DFT results

Within DFT-PBE, MgCu7O8 (Pm, #6) is found to have a formation energy of -0.7 eV atom⁻¹.
natrite (Na2CO3) was studied in PBE+D3, where its formation energy equals -1.9 eV atom⁻¹. Experimentally, it has a formation enthalpy of -1.954 eV/atom (298 K).
HfSi2C3 (P63mc) was studied in DFT-PBEsol (remark: doubtful: it includes the strain energy of another functional's geometry), where its formation energy equals 0.0 eV atom⁻¹.
Within DFT-PBEsol, CsZr2P2 (I4/mmm) (remark: doubtful: it includes the strain energy of another functional's geometry) is found to have a formation energy of -0.8 eV atom⁻¹.
CdZnBr2I2 (Pmm2, #25) was studied in PET-OMAD-S+D3(BJ) (machine-learned potential), where its formation energy equals -0.9 eV atom⁻¹.
Within PET-OMat-S (machine-learned potential), W3TiSe5Te3 (P3m1, #156) (remark: doubtful: it includes the strain energy of another functional's geometry) is found to have a formation energy of -0.5 eV atom⁻¹.
Within rev-vdW-DF2, Fe2PAsSe6 (Cm, #8) is found to have a formation energy of -0.2 eV atom⁻¹.
Mn4CoPtNi2 (P4mm, #99) was studied in PET-OMat-S (machine-learned potential), where its formation energy equals -0.1 eV atom⁻¹.
Sr2ZrHfO6 (Amm2, #38) (Amm2 symmetry before relaxation) was studied in vdW-DF-C09 (remark: doubtful: it includes the strain energy of another functional's geometry), where its formation energy equals -3.7 eV atom⁻¹.
Within DFT-PBE, Mg5S3Se2 (R3m) is found to have a formation energy of -1.3 eV atom⁻¹.
Within DFT-r2SCAN, WMoGeSi3 (Amm2, #38) is found to have a formation energy of -0.3 eV atom⁻¹.
PtPd3SiGe3 (Pm) was studied in SevenNet-l3i5 (machine-learned potential), where its formation energy equals -0.5 eV atom⁻¹.
ε-HfH2 (I4/mmm, #139) was studied in rev-vdW-DF2, where its formation energy equals -0.5 eV atom⁻¹. Measurements on it find a formation enthalpy of -133 kJ/mol (298 K).
Within DFT-PBEsol, CsMgBi (P4/nmm) is found to have a formation energy of -0.5 eV atom⁻¹.
Mg3ZnO4 (Pm-3m, #221) was studied in MACE-MPA-0+D3(BJ) (machine-learned potential), where its formation energy equals -2.6 eV atom⁻¹.
Within SevenNet-0 (machine-learned potential), AgLi2CuS2 (P-6m2) is found to have a formation energy of -0.6 eV atom⁻¹.
Within DFT (LDA), ScGe2TaO8 (I-4, #82) (remark: doubtful: it includes the strain energy of another functional's geometry) is found to have a formation energy of -2.9 eV atom⁻¹.
SnGe (P6_3/mmc, #194) was studied in rev-vdW-DF2 (remark: doubtful: it includes the strain energy of another functional's geometry), where its formation energy equals 0.1 eV atom⁻¹.
Within PET-OMat-S (machine-learned potential), HfCoNiSi2 (Cmme, #67) is found to have a formation energy of -0.7 eV atom⁻¹.
CoNbSi2 (Pmmm) was studied in DFT-PBE, where its formation energy equals -0.3 eV atom⁻¹.
Within PW91, ZrCrN2 (P4/mmm) (remark: doubtful: it includes the strain energy of another functional's geometry) is found to have a formation energy of -1.1 eV atom⁻¹.
Within DFT-PBE, Sn3Si (P-4m2, #115) is found to have a formation energy of 0.1 eV atom⁻¹.
Within DFT-PBE, In5GaBi6 (P-4m2, #115) (remark: doubtful: it includes the strain energy of another functional's geometry) is found to have a formation energy of 0.0 eV atom⁻¹.
HfGeSi2N4O2 (P1, #1) was studied in SevenNet-l3i5+D3(BJ) (machine-learned potential), where its formation energy equals -1.5 eV atom⁻¹.